First-principles data

Ge substituting for Bi (site 2 of 2) in BaBiO3 [P-1] (1 in 6) was studied in HSE06, where its DOS within ~0.4 eV of EF equals 0.056 states/eV per atom.

the (100) Mn4CuO8 surface [C2/m, no. 12] (3.8-Å-thick slab) was studied in r2SCAN, where its net magnetization equals 1.00 μB/atom.

In2Ga2BAs5 [R3m, no. 160] was studied in PBEsol, where its DOS within ~0.2 eV of EF equals 0.042 states/eV per atom, its Hill-averaged shear modulus GH equals 33.94 GPa, its VRH Young's modulus equals 87.12 GPa, its elastic tensor component C11 equals 106.9 GPa, its elastic tensor component C12 equals 45.96 GPa and its elastic tensor component C13 equals 38.03 GPa.

Within BEEF-vdW, ZrTaCo3Ni [R3m, no. 160] is found to have a spin polarization near the Fermi level of -11.15 %, a maximum site-projected spin moment of 0.306 Bohr magnetons and an energy relative to the composition-weighted average of ZrTaCo4 and ZrTaNi4 in their F-43m forms of 4.981 meV per atom.

Within PBEsol, Si substituting for Al in D019 YAl3 [P63/mmc] (1 in 18) is found to have a substitutional energy of -0.25 eV.

The v(Mg)× defect in MgYSn2 [P4/mmm, no. 123] (32-atom cell, μi = μi(pure element)) was studied in r2SCAN, where its formation energy E_f equals 0.55 eV.

Within PBEsol, the v(La)× defect (next to 1 Ge, 2 P and 3 Te) in La4GePTe2 [P2/m, no. 10] (32-atom cell, μi = μi(pure element)) is found to have a formation energy E_f of 4.20 eV.

Within HSE06, the (100) surface of Sc4GeO8 [C2/m] (10.1 Å film) is found to have an electron affinity χ of 3.64 eV.

The v(In)× defect (site 3 of 3) in Y3In3Ga2N8 [Pm, no. 6] (cell size N_atoms = 32) was studied in HSE06, where its theoretical maximum gap around the Fermi energy equals 1.069 eV, its theoretical occupied-unoccupied gap equals 1.069 eV, its cell spin magnetic moment equals 3 Bohr magnetons and its maximum site-projected spin moment equals 0.600 Bohr magnetons.

Sc substituting for Ta in TiTaV2Ge2 [P4mm] (1 in 4) was studied in r2SCAN, where its DOS within ~0.4 eV of EF equals 0.477 states/eV per atom.

the (010) Ti2IrSi2 surface [C2/m, no. 12] (3.9-Å-thick slab) was studied in HSE06 (remark: doubtful: it includes the strain energy of another functional's geometry), where its surface energy γ equals 2.38 J/m^2.

Within r2SCAN, the Zr(Ta) defect in Ta2GaC MAX phase (1-in-16 replacement) is found to have a substitutional energy of -0.64 eV.